Calculated properties

Task: estimate the SevenNet-l3i5 (machine-learned potential) result for ScY2GaN4 (space group Cmmm).
Answer: Hill shear modulus 90.11 GPa, Hill-averaged Young's modulus 228.4 GPa, VRH Poisson's ratio 0.267, polycrystalline P-wave velocity 7.171 km/s, polycrystalline transverse sound velocity 4.043 km/s and Debye characteristic temperature from elastic data 567.7 K

Task: estimate the AM05 result for barium stannate (space group R-3).
Answer: Hill shear modulus 36.92 GPa, Hill-averaged Young's modulus 98.02 GPa, elastic stiffness constant C<sub>11</sub> 178.8 GPa, elastic stiffness constant C<sub>12</sub> 95.84 GPa and elastic stiffness constant C<sub>13</sub> 53.84 GPa
As measured, BaSnO3 (Pm-3m) has a shear modulus of 99.9 GPa (ceramic, 298 K, 95% dense) and a Young's modulus of 244 GPa (ceramic, 298 K, 95% dense).

Task: estimate the SevenNet-l3i5 (machine-learned potential) result for NiCo<sub>3</sub> (space group Pmmn).
Answer: Hill shear modulus 71.34 GPa, Hill-averaged Young's modulus 184.3 GPa, VRH Poisson's ratio 0.291, polycrystalline P-wave velocity 5.178 km/s, polycrystalline transverse sound velocity 2.809 km/s and Debye characteristic temperature from elastic data 422.0 K

Q: What does MACE-MPA-0 (machine-learned potential) give for Cu<sub>2</sub>AgAsSO<sub>3</sub> (space group Cm)?
A: The Hill shear modulus is 20.27 GPa, the Hill-averaged Young's modulus is 55.37 GPa, the VRH Poisson's ratio is 0.366, the polycrystalline P-wave velocity is 4.158 km/s, the polycrystalline transverse sound velocity is 1.911 km/s and the Debye characteristic temperature from elastic data is 262.4 K.

Q: What does SevenNet-l3i5 (machine-learned potential) give for CaRhN (space group P42/mmc)?
A: The Hill shear modulus is 35.36 GPa, the Hill-averaged Young's modulus is 94.17 GPa, the elastic stiffness constant C<sub>11</sub> is 221.2 GPa, the elastic stiffness constant C<sub>12</sub> is 104.6 GPa, the elastic stiffness constant C<sub>13</sub> is 56.58 GPa and the elastic stiffness constant C<sub>33</sub> is 85.63 GPa.

Q: What does MACE-MPA-0 (machine-learned potential) give for CaAuMg3 (space group I4mm)?
A: The Hill shear modulus is 9.62 GPa, the Hill-averaged Young's modulus is 26.34 GPa, the elastic stiffness constant C<sub>11</sub> is 37.38 GPa, the elastic stiffness constant C<sub>12</sub> is 35.90 GPa, the elastic stiffness constant C<sub>13</sub> is 26.05 GPa and the elastic stiffness constant C<sub>33</sub> is 50.36 GPa.

Q: What does PET-OMat-S (machine-learned potential) give for WCs<sub>3</sub>O<sub>8</sub> (space group I-42m)?
A: The Hill shear modulus is 10.55 GPa, the Hill-averaged Young's modulus is 27.50 GPa, the elastic stiffness constant C<sub>11</sub> is 54.72 GPa, the elastic stiffness constant C<sub>12</sub> is 14.61 GPa, the elastic stiffness constant C<sub>13</sub> is 13.11 GPa and the elastic stiffness constant C<sub>33</sub> is 28.85 GPa.

Q: What does PBEsol give for Ag<sub>2</sub>KAsO<sub>4</sub> (space group I222)?
A: The Hill shear modulus is 21.01 GPa, the Hill-averaged Young's modulus is 56.32 GPa, the VRH Poisson's ratio is 0.340, the polycrystalline P-wave velocity is 4.018 km/s, the polycrystalline transverse sound velocity is 1.977 km/s and the Debye characteristic temperature from elastic data is 266.8 K.

Task: estimate the PBEsol result for BaTiO3 (space group Pm-3m) (on the lattice of BaTaO3).
Answer: Hill shear modulus 92.25 GPa, Hill-averaged Young's modulus 222.3 GPa, elastic stiffness constant C<sub>11</sub> 221.7 GPa, elastic stiffness constant C<sub>12</sub> 77.53 GPa and elastic stiffness constant C<sub>44</sub> 108.8 GPa
Experiment gives unstrained BaTiO3 (P4mm) a shear modulus of 37 GPa (298 K). Experiment gives unstrained BaTiO3 (cubic, Pm-3m) a Young's modulus of 120 GPa (ceramic, above Tc), a C11 of 214 GPa, a C12 of 140 GPa and a C44 of 119 GPa.

Task: estimate the vdW-DF2 result for LiSbS (space group P2<sub>1</sub>/m).
Answer: Hill shear modulus 16.46 GPa, Hill-averaged Young's modulus 40.48 GPa, VRH Poisson's ratio 0.230, polycrystalline P-wave velocity 3.688 km/s, polycrystalline transverse sound velocity 2.185 km/s and Debye characteristic temperature from elastic data 243.8 K

Q: What does r2SCAN give for LiBa2CuAs2 (space group P-6m2)?
A: The Hill shear modulus is 32.98 GPa, the Hill-averaged Young's modulus is 80.10 GPa, the elastic stiffness constant C<sub>11</sub> is 95.39 GPa, the elastic stiffness constant C<sub>12</sub> is 23.83 GPa and the elastic stiffness constant C<sub>13</sub> is 26.06 GPa.

Task: estimate the PET-OMat-S (machine-learned potential) result for Co<sub>5</sub>Te<sub>8</sub> (space group C2/m).
Answer: Hill shear modulus 31.35 GPa, Hill-averaged Young's modulus 79.75 GPa, VRH Poisson's ratio 0.272, polycrystalline P-wave velocity 3.551 km/s, polycrystalline transverse sound velocity 1.987 km/s and Debye characteristic temperature from elastic data 238.1 K

Q: What does r2SCAN give for In<sub>2</sub>AgAsSe<sub>2</sub> (space group I-4m2)?
A: The Hill shear modulus is 17.38 GPa, the Hill-averaged Young's modulus is 47.02 GPa, the elastic stiffness constant C<sub>11</sub> is 85.49 GPa, the elastic stiffness constant C<sub>12</sub> is 30.11 GPa, the elastic stiffness constant C<sub>13</sub> is 45.19 GPa and the elastic stiffness constant C<sub>33</sub> is 67.77 GPa.

Q: What does SevenNet-l3i5 (machine-learned potential) give for Cu<sub>2</sub>YLaO<sub>4</sub> (space group P-3m1)?
A: The Hill shear modulus is 26.72 GPa, the Hill-averaged Young's modulus is 74.00 GPa, the elastic stiffness constant C<sub>11</sub> is 145.2 GPa, the elastic stiffness constant C<sub>12</sub> is 64.16 GPa, the elastic stiffness constant C<sub>13</sub> is 84.86 GPa and the elastic stiffness constant C<sub>33</sub> is 245.5 GPa.

Q: What does PET-OMat-S (machine-learned potential) give for HfFe4Zr (space group F-43m)?
A: The Hill shear modulus is 64.19 GPa, the Hill-averaged Young's modulus is 162.8 GPa, the elastic stiffness constant C<sub>11</sub> is 188.6 GPa, the elastic stiffness constant C<sub>12</sub> is 81.54 GPa, the elastic stiffness constant C<sub>44</sub> is 72.45 GPa and the VRH Poisson's ratio is 0.269.

Task: estimate the MACE-MPA-0 (machine-learned potential) result for CuFe (space group P4/mmm).
Answer: Hill shear modulus 53.85 GPa, Hill-averaged Young's modulus 144.2 GPa, elastic stiffness constant C<sub>11</sub> 265.9 GPa, elastic stiffness constant C<sub>12</sub> 59.82 GPa, elastic stiffness constant C<sub>13</sub> 119.8 GPa and elastic stiffness constant C<sub>33</sub> 208.4 GPa

Task: estimate the PBEsol result for cubic cesium tin chloride (space group Pm-3m).
Answer: Hill shear modulus 10.80 GPa, Hill-averaged Young's modulus 28.49 GPa, elastic stiffness constant C<sub>11</sub> 60.20 GPa, elastic stiffness constant C<sub>12</sub> 9.40 GPa and elastic stiffness constant C<sub>44</sub> 5.57 GPa

Q: What does MACE-MPA-0 (machine-learned potential) give for CdSn2Se3 (space group I4/mmm)?
A: The Hill shear modulus is 18.87 GPa, the Hill-averaged Young's modulus is 49.67 GPa, the elastic stiffness constant C<sub>11</sub> is 66.95 GPa, the elastic stiffness constant C<sub>12</sub> is 40.15 GPa, the elastic stiffness constant C<sub>13</sub> is 24.09 GPa and the elastic stiffness constant C<sub>33</sub> is 95.24 GPa.

Q: What does PET-MAD-S 1.6+D3(BJ) (machine-learned potential) give for ordered HgS<sub>0.5</sub>Te<sub>0.5</sub> (space group I-42d)?
A: The Hill shear modulus is 11.94 GPa, the Hill-averaged Young's modulus is 33.13 GPa, the elastic stiffness constant C<sub>11</sub> is 57.20 GPa, the elastic stiffness constant C<sub>12</sub> is 44.30 GPa, the elastic stiffness constant C<sub>13</sub> is 45.39 GPa and the elastic stiffness constant C<sub>33</sub> is 57.52 GPa.

Q: What does PET-OMAD-S (machine-learned potential) give for CdHgMgTe<sub>3</sub> (space group P3m1)?
A: The Hill shear modulus is 10.33 GPa, the Hill-averaged Young's modulus is 28.42 GPa, the elastic stiffness constant C<sub>11</sub> is 54.16 GPa, the elastic stiffness constant C<sub>12</sub> is 33.88 GPa, the elastic stiffness constant C<sub>13</sub> is 27.07 GPa and the elastic stiffness constant C<sub>33</sub> is 58.92 GPa.

Q: What does PET-OMat-S (machine-learned potential) give for TaNb3Co2Si4 (space group Cm)?
A: The Hill shear modulus is 127.2 GPa, the Hill-averaged Young's modulus is 316.0 GPa, the VRH Poisson's ratio is 0.242, the polycrystalline P-wave velocity is 6.824 km/s, the polycrystalline transverse sound velocity is 3.979 km/s and the Debye characteristic temperature from elastic data is 541.8 K.

Q: What does PBEsol give for RbAgC2 (space group P42/mmc) (on the lattice of CsAgC2)?
A: The Hill shear modulus is 11.09 GPa, the Hill-averaged Young's modulus is 28.35 GPa, the elastic stiffness constant C<sub>11</sub> is 139.8 GPa, the elastic stiffness constant C<sub>12</sub> is 1.42 GPa and the elastic stiffness constant C<sub>13</sub> is 2.08 GPa.

Task: estimate the MACE-MPA-0 (machine-learned potential) result for Mn2PdAuSb2 (space group P-4m2).
Answer: Hill shear modulus 16.23 GPa, Hill-averaged Young's modulus 45.63 GPa, elastic stiffness constant C<sub>11</sub> 105.1 GPa, elastic stiffness constant C<sub>12</sub> 61.20 GPa, elastic stiffness constant C<sub>13</sub> 74.52 GPa and elastic stiffness constant C<sub>33</sub> 96.58 GPa

Task: estimate the r2SCAN result for InYOSe<sub>2</sub> (space group P4/nmm).
Answer: Hill shear modulus 35.33 GPa, Hill-averaged Young's modulus 92.04 GPa, elastic stiffness constant C<sub>11</sub> 138.8 GPa, elastic stiffness constant C<sub>12</sub> 49.56 GPa and elastic stiffness constant C<sub>13</sub> 49.98 GPa